{"formula": "WC-type niobium(III) nitride", "case": "Cu replacing Nb (CuNb), 1-in-18 replacement", "xc": "DFT-r2SCAN", "substitutional energy [eV]": 4.09}
{"formula": "Fe₆GaSi", "sg": "P4/mmm", "case": "Al replacing Ga (AlGa), 1-in-4 replacement", "xc": "DFT-r2SCAN", "remark": "doubtful: it includes the strain energy of another functional's geometry", "substitutional energy [eV]": -0.37}
{"formula": "La₃ScZn₄", "sg": "P4/mmm", "case": "Zr replacing Sc (ZrSc), 1-in-4 replacement", "xc": "DFT (LDA)", "remark": "doubtful: it includes the strain energy of another functional's geometry", "substitutional energy [eV]": 0.35}
{"formula": "Ba₂WO₅", "sg": "Pnma", "case": "Er replacing Ba (ErBa) (site 1 of 2), 1-in-8 replacement", "xc": "DFT-PBEsol", "substitutional energy [eV]": 0.14}